DFT results

Calculations on Fe7CoPtNi5 (P4mm) with PET-OMat-S (machine-learned potential) yield a lowest ω_opt(Γ) (< 0 if imaginary) of 44.69 cm⁻¹.
Calculations on FeTaO2Se2 (P2/m) with LDA+U yield a net magnetic moment μ of 0.00 μ_B/atom.
Calculations on cubic SnCsBr₃ (+2% uniaxial strain along [110], other dimensions held) with GLLB-SC yield a directionally averaged hole effective mass (harmonic mean) of 0.118 m₀.
Calculations on trigonal HgPb₂S₂Te (P3m1, No. 156) with DFT-PBEsol yield an elastic stiffness c44 of 13.09 GPa, a Poisson's ratio νH in the Hill approximation of 0.372, a longitudinal acoustic velocity (polycrystalline average) of 2.261 km/s, a transverse elastic wave velocity in the polycrystal of 1.020 km/s and a θD from the mean sound velocity of 110.2 K.